Simulation summary

formula & symmetry & system & theory & remark & result & observed \\
\hline
Cd$_2$PI (11$\bar{2}$0) & P3m1 & thickness t = 6.5 Å & r2SCAN & - & mean nearest-neighbor separation 2.572 Å; distance between the top and bottom atomic planes of the slab 4.851 Å; shortest interatomic contact 2.434 Å & - \\
In$_2$GaSb$_2$As (010) & Cm & thickness t = 9.0 Å & r2SCAN & - & calculated band gap E$_g$ 1.1 eV & - \\
ordered Si$_{0.5}$Ge$_{0.5}$ & P6$_3$mc & Bi dopant on a Ge site ($\mathrm{Bi_{Ge}}$) (site 1 of 2), substituted fraction x = 1/16 & PBEsol & - & unit-cell edge length a 3.958 Å; cell length c 12.89 Å; mean distance between the dopant and its 4 nearest neighbours 2.657 Å; relative change in mean atomic volume 2.062 % & - \\
AlZr (11$\bar{2}$0) & P$\bar{6}$m2 & thickness t = 9.2 Å & PBE & - & mean nearest-neighbor separation 2.844 Å; distance between the top and bottom atomic planes of the slab 7.668 Å; shortest interatomic contact 2.763 Å & - \\
PtS$_2$ & P$\bar{3}$m1 & 2D sheet, 1-layer & LDA & - & energy of cleavage 0.3 J/m² & - \\
beta-Si$_3$N$_4$ (0001) & - & thickness t = 4.4 Å & RPBE & doubtful: it includes the strain energy of another functional's geometry & surface formation energy 2.8 J/m² & Si3N4 (phase not stated): mean surface energy 1.8 J/m² (powder, clean, not oxidised) \\
In$_3$ScAl$_2$N$_6$ & P31m & Hg dopant on an In site ($\mathrm{Hg_{In}}$), substituted fraction x = 1/9 & LDA & doubtful: it includes the strain energy of another functional's geometry & substitution energy E$_{sub}$ 3.3 eV & - \\
Ti$_2$GeSiO$_8$ & C2 & neutral vacancy on the O sublattice ($\mathrm{V_{O}}$) (site 1 of 4), supercell size: 24 atoms & HSEsol & - & calculated widest DOS gap near the Fermi level E$_F$ 4.645 eV; calculated energy separation between the highest filled and lowest empty states 4.645 eV & - \\
orthorhombic SnSe & Pnma & - & LDA & doubtful: it includes the strain energy of another functional's geometry & enthalpy of formation -0.4 eV per atom & formation enthalpy -88.6 kJ/mol \\
RhCo & - & (100)-oriented slab, ~8 Å slab cut parallel to {0001} of the hexagonal parent structure, with Ru occupying the outermost Co sites & PBE & - & WF 5.2 eV & - \\
LuAsO$_4$ & I4$_1$/amd & - & PBEsol & - & enthalpy of formation -2.4 eV per atom & - \\
PbSb2O6-type CaSb$_2$O$_6$ (11$\bar{2}$0) & P$\bar{3}$1m & thickness t = 5.3 Å & PBEsol & - & surface formation energy 1.3 J/m² & - \\